We ran DFT-r2SCAN on Ta3Ga2 (space group P4/mbm) and found that its electronic density of states near the Fermi level (within about 0.4 eV) is 0.317 states/eV per atom.
When a neutral Zr vacancy in ZrTi3N4 (space group Pm-3m) (32-atom cell) is calculated with LAK, the electronic density of states near the Fermi level (within about 0.4 eV) is 0.400 states/eV per atom.
When B incorporated on the C sublattice (B_C) in Ge2SiC (space group Pmm2) (1 of 8 replaced) is calculated with GFN1-xTB (tight binding) (remark: doubtful: it relaxed to a cell whose proportions differ from the given one's by over 8%), the electronic density of states near the Fermi level (within about 0.4 eV) is 0.161 states/eV per atom.
When Cu3Sn (space group P63/mmc) is calculated with DFT-r2SCAN, the electronic density of states near the Fermi level (within about 0.4 eV) is 0.252 states/eV per atom.
When a neutral Ag-on-Sn antisite in AgLi5AlSn (space group R3m) (32-atom cell) is calculated with PW91, the electronic density of states near the Fermi level (within about 0.4 eV) is 0.339 states/eV per atom.
When Ni incorporated on the Ir sublattice (Ni_Ir) in IrCu6Al (space group P4/mmm) (1 of 4 replaced) is calculated with DFT (LDA), the electronic density of states near the Fermi level (within about 0.4 eV) is 0.368 states/eV per atom.
When Ga incorporated on the Pt sublattice (Ga_Pt) (next to 6 Se) in Pt3S2Se4 (space group P-3m1) (1 of 12 replaced) is calculated with GFN1-xTB (tight binding), the electronic density of states near the Fermi level (within about 0.4 eV) is 0.306 states/eV per atom.
We ran DFT-PBEsol on the neutral Ta vacancy (V_Ta) in TaSi4C5 (space group P3m1) (40-atom supercell) and found that its electronic density of states near the Fermi level (within about 0.4 eV) is 0.130 states/eV per atom.